DFT results

r2SCAN run on nitrogen grain-boundary diffusion along the CSL Σ5 (310)[001] symmetric tilt boundary in face-centred cubic copper (remark: this method missed its lab check) finished: energy of N in the substitutional position above its ground-state configuration there = 0.91 eV, ΔE(N_i) relative to the most stable N state there = 0.00 eV